DFT results

formula & space group & case & functional & remark & result & experiment \\
\hline
Pd7CuP2 & I4/mmm & - & PET-MAD-S 1.6 (machine-learned potential) & - & elastic tensor component C$_{44}$ 48.61 GPa; Poisson's ratio (Voigt–Reuss–Hill average) 0.340; longitudinal sound velocity v$_{l}$ (polycrystalline) 4.718 km/s; v$_{t}$ (polycrystal) 2.323 km/s; elastic-constant Debye temperature T$_{D}$ 316.1 K & - \\
BaTa2O6 & P4/mmm & neutral O vacancy (6-fold site), 36-atom cell & GGA-PBEsol & doubtful: the moment doesn't fit the electron count, so bands are partly filled on this k-mesh & computed max. energy gap near E$_{F}$ 2.304 eV; computed HOMO-LUMO energy gap ΔE$_{HL}$ 0.000 eV & undoped BaTa2O6 (orthorhombic): band gap = 4.1 eV \\
Mg5Pb3S4Se2Te2 & I4mm & - & r²SCAN & - & DOS near E$_{F}$ (about ±0.4 eV) 0.013 states/eV per atom & - \\
Pb$_{4}$Se$_{2}$SnTe$_{3}$ (010) surface & Cm & 8.9 Å thick film & GGA-PBEsol & - & computed energy gap 0.74 eV & - \\
copper zinc tin selenide (Cu$_{2}$ZnSnSe$_{4}$) & I$\bar{4}$2m & zirconium substituting for copper, 1 of 10 replaced & GAM & doubtful: the moment doesn't fit the electron count, so bands are partly filled on this k-mesh & computed HOMO-LUMO energy gap ΔE$_{HL}$ 0.000 eV & - \\
CrFLi$_{2}$O$_{2}$ & P$\bar{3}$m1 & zinc substituting for lithium, 1 of 8 replaced & r²SCAN & not the ground state & total spin moment per cell 11 μB; max. atomic spin moment m$_{s}$ 2.400 μB & - \\
zinc lead selenide (Zn$_{3}$PbSe$_{4}$) & Pm$\bar{3}$m & - & HSE & - & volume per atom 21.7 Å³/atom & - \\
Co-Ni-Ga compound CoNi$_{5}$Ga$_{2}$ & I4/mmm & - & GGA-PBEsol & - & formation energy per atom -0.27 eV atom⁻¹ & - \\